Q: What does r²SCAN give for aluminium monotelluride (C2/m)?
A: The electron effective mass is 0.45 m_0.

Task: estimate the TASK result for PbGaBO4 (Pnma).
Answer: electron effective mass 0.83 m_0

Q: What does MS0 give for BaRhAsO$_6$ (P$\bar{3}$1c)?
A: The electron effective mass is 2.69 m_0.

Q: What does HSE give for MgCu$_2$TiO$_4$ (I$\bar{4}$)?
A: The electron effective mass is 0.54 m_0.

Q: What does GGA-PBEsol give for MgLa$_2$SiO$_6$ (R$\bar{3}$) ((0001) plane strained biaxially by -2.4%)?
A: The electron effective mass is 0.69 m_0.

Q: What does rVV10 give for C$_4$H$_{11}$NO$_2$S (Pmn2$_1$)?
A: The electron effective mass is 0.98 m_0.

Task: estimate the GGA-PBEsol result for Li$_2$MgPbS$_4$ (I$\bar{4}$).
Answer: electron effective mass 0.40 m_0

Task: estimate the HSE result for chalcopyrite zinc silicon diphosphide (-2.4% biaxial strain parallel to (110), zero out-of-plane strain).
Answer: electron effective mass 0.32 m_0
In experiments on unstrained ZnSiP2 (I-42d), the electron mass is 0.11 m_e.

Q: What does r²SCAN+D3(BJ)-ATM give for C$_8$H$_4$Cl$_2$N$_2$ (C2/c) (at 4 gigapascals)?
A: The electron effective mass is 2.64 m_0.

Q: What does HSE give for CsBaHgBi (F-43m) (on the lattice of RbBaHgBi)?
A: The electron effective mass is 0.17 m_0.

Task: estimate the r²SCAN result for NaZrPO$_5$ (C2/c) ((001) plane strained biaxially by +1.2%).
Answer: electron effective mass 1.50 m_0

Task: estimate the r²SCAN result for Y4C3 (I-43d).
Answer: electron effective mass 0.23 m_0

Q: What does LDA give for FeTeCl7 (P1) (remark: doubtful)?
A: The electron effective mass is 6.50 m_0.

Q: What does vdW-DF-C09 give for AsOFCl2 (P21/c)?
A: The electron effective mass is 1.28 m_0.

Q: What does r²SCAN give for PbHgSeTe (P3m1) (remark: doubtful: the gap is so narrow that the bands may be inverted)?
A: The electron effective mass is 0.16 m_0.

Q: What does HSE give for KFeF$_6$ (R$\bar{3}$) (same cell size and shape as KOsF$_6$) (remark: doubtful)?
A: The electron effective mass is 3.44 m_0.

Task: estimate the r²SCAN+D3(BJ) result for C2H2N6O4 (P21/c) (at 4 GPa) (remark: doubtful).
Answer: electron effective mass 5.17 m_0

Task: estimate the r²SCAN result for Pb$_5$CdSe$_3$Te$_3$ (P3m1) ((11$\bar{2}$0) plane strained biaxially by -3%) (remark: doubtful).
Answer: electron effective mass 0.20 m_0

Task: estimate the LDA result for orpiment (arsenious sulfide).
Answer: electron effective mass 0.94 m_0

Q: What does LDA give for Y2MnS4 (Fd-3m) (+3% uniaxial strain along [001])?
A: The electron effective mass is 0.19 m_0.

Task: estimate the HLE16 result for Sr3In2O6 (I4/mmm) (-1.5% biaxial strain in the (001) plane).
Answer: electron effective mass 0.40 m_0

Task: estimate the r²SCAN result for Mg$_3$TeSe$_2$ (Immm) (remark: doubtful).
Answer: electron effective mass 0.28 m_0

Task: estimate the HISS result for LiNbIrAl (F$\bar{4}$3m).
Answer: electron effective mass 0.30 m_0

Q: What does r²SCAN give for zirconium(IV) oxide (Pca2$_1$) (remark: doubtful)?
A: The electron effective mass is 2.03 m_0.

Q: What does GGA-PBEsol give for Ca$_2$AlNbO$_6$ (C2/m)?
A: The electron effective mass is 1.12 m_0.

Task: estimate the HSE result for Zr$_4$PdPtNi$_2$Si$_4$ (Pm).
Answer: electron effective mass 0.71 m_0

Q: What does LAK give for RbKTiCl$_6$ (I$\bar{4}$) (remark: doubtful)?
A: The electron effective mass is 2.58 m_0.

Task: estimate the mBJ result for BaCaSn2O6 (Amm2).
Answer: electron effective mass 0.25 m_0

Task: estimate the r²SCAN result for V2MoO8 (Cmm2) (+2% biaxial strain in the (010) plane, other dimensions held).
Answer: electron effective mass 1.05 m_0

Q: What does HISS give for CH$_6$BF$_4$N$_3$ (R3m) (at 2 gigapascals)?
A: The electron effective mass is 1.90 m_0.

Q: What does LDA give for scandium orthoniobate (Cmmm) (uniaxially strained by -0.8% along [100])?
A: The electron effective mass is 0.81 m_0.

Q: What does GGA-PBEsol give for BaZn$_2$Si$_2$O$_7$ (Cmcm) ([100]–[001] shear strain: +1.5%)?
A: The electron effective mass is 0.41 m_0.